Computed values

- an O vacancy holding one H in amorphous Sn-Zn oxide (Sn:Zn = 2:1): HSE06 (relaxed in HSE06) (remark: a learned potential made the glass; not checked against measurements) site-to-site standard deviation of the H incorporation energy into the vacancy from H$_{2}$ gas, per H, q = 0 (empty) and q = +1 (filled), E$_{F}$ at the CBM 0.49 eV, site-to-site standard deviation of the H incorporation energy into the vacancy from H$_{2}$ gas, per H, q = +2 (empty) and q = +1 (filled), E$_{F}$ at the CBM 0.41 eV